Simulation summary

Calculations on a-Hf-Nb-Y-O (cation ratio Hf:Nb:Y = 51:31:18) with r²SCAN+rVV10 (remark: a learned potential made the glass; this method failed its lab check; its conductivities tend to be low) yield a Allen-Feldman thermal conductivity (600 K) of 0.988 W/(m K). With DFT-r2SCAN, we obtain for a-Si-P-Ge-O (cation ratio Si:P:Ge = 70:16:14) (remark: a learned potential made the glass) a static dielectric constant of 4.352. With r²SCAN+rVV10, we obtain for a-C-H-Si-O (29 at.% H, 15 at.% Si and 5 at.% O, balance C, ρ = 2.197 g/cm³) (remark: a learned potential made the glass) a harmonic heat capacity (500 K) of 1.31 J/(g K) and a harmonic heat capacity (600 K) of 1.46 J/(g K). Calculations on Cu-Si metallic glass (34 at.% Si, balance Cu) with DFT-r2SCAN (remark: a learned potential made the glass; some cells are partly ordered; this method failed its lab check) yield a total thermal conductivity at 300 K of 6.61 W/(m K), an electronic thermal conductivity at 300 K of 6.04 W/(m K) and a vibrational thermal conductivity at 300 K of 0.57 W/(m K). Calculations on a-Si₃₇.₆Al₄.₇O₈.₇N₄₉.₁ with r²SCAN+rVV10 (remark: a learned potential made the glass) yield a mean Born charge (Al) of 2.78 e, a mean Born charge (N) of -2.43 e, a mean Born charge (O) of -2.05 e and a mean Born charge (Si) of 3.27 e. With DFT-r2SCAN, we obtain for amorphous Fe85P10Co5 (remark: a learned potential made the glass; some cells are partly ordered) a harmonic heat capacity (100 K) of 0.243 J/(g K), a harmonic heat capacity (150 K) of 0.336 J/(g K), a harmonic heat capacity (200 K) of 0.384 J/(g K), a harmonic heat capacity (250 K) of 0.410 J/(g K), a harmonic heat capacity (300 K) of 0.426 J/(g K) and a harmonic heat capacity (400 K) of 0.444 J/(g K). Calculations on a-Hf-Zr-Lu-Ti-O (cation ratio Hf:Zr:Lu:Ti = 51:29:12:8) with r²SCAN+rVV10 (remark: a learned potential made the glass) yield a density of 7.86 g/cm³. Calculations on amorphous Si68Al32 oxynitride with 68% N with r²SCAN+rVV10 (remark: a learned potential made the glass) yield a density of 2.93 g/cm³. Calculations on a-Si₂₇.₅Ca₁₆.₁O₂₇.₁N₂₉.₃ with r²SCAN+rVV10 (remark: a learned potential made the glass) yield an electronic dielectric constant of 3.40 and a static dielectric constant of 10.3. With r²SCAN+rVV10, we obtain for a-Se-Ge-S (7 at.% Ge and 7 at.% S, balance Se) (remark: a learned potential made the glass) a density of 4.070 g/cm³, a Young's modulus of 12.129 GPa, a mean coordination of 2.143, a mean bond length of 2.348 Å and a formation energy of 0.034 eV/atom. With r²SCAN+rVV10, we obtain for a-(Si₀.₃Te₀.₇)O₂ (remark: a learned potential made the glass) a harmonic heat capacity (100 K) of 0.194 J/(g K), a harmonic heat capacity (150 K) of 0.274 J/(g K), a harmonic heat capacity (200 K) of 0.335 J/(g K), a harmonic heat capacity (250 K) of 0.383 J/(g K), a harmonic heat capacity (300 K) of 0.420 J/(g K) and a harmonic heat capacity (400 K) of 0.470 J/(g K). Calculations on W-Ti-Al metallic glass (19 at.% Ti and 18 at.% Al, balance W) with DFT-r2SCAN (remark: a learned potential made the glass; some cells are partly ordered; this method failed its lab check) yield a total thermal conductivity at 300 K of 4.91 W/(m K), an electronic thermal conductivity at 300 K of 4.46 W/(m K) and a vibrational thermal conductivity at 300 K of 0.45 W/(m K). Calculations on amorphous Co62P24Si14 with DFT-r2SCAN (remark: a learned potential made the glass) yield a harmonic heat capacity (100 K) of 0.229 J/(g K), a harmonic heat capacity (150 K) of 0.332 J/(g K), a harmonic heat capacity (200 K) of 0.394 J/(g K), a harmonic heat capacity (250 K) of 0.432 J/(g K), a harmonic heat capacity (300 K) of 0.455 J/(g K) and a harmonic heat capacity (400 K) of 0.482 J/(g K). With r²SCAN+rVV10, we obtain for a-Hf₂₀.₆Ba₉.₉Si₇.₄La₃.₃O₃₄N₂₄.₇ (remark: a learned potential made the glass) an electronic dielectric constant of 4.60 and a static dielectric constant of 18.6. With r²SCAN+rVV10, we obtain for a-Se-Ge-S-P (21 at.% Ge, 8 at.% S and 6 at.% P, balance Se) (remark: a learned potential made the glass) a density of 3.93 g/cm³. Calculations on a-Te-Ge-Si-Se (29 at.% Ge, 24 at.% Si and 16 at.% Se, balance Te) with r²SCAN+rVV10 (remark: a learned potential made the glass; this method failed its lab check; its conductivities tend to be low) yield a Allen-Feldman thermal conductivity at 300 K of 0.163 W/(m K) and a thermal diffusivity at 300 K of 0.123 mm²/s.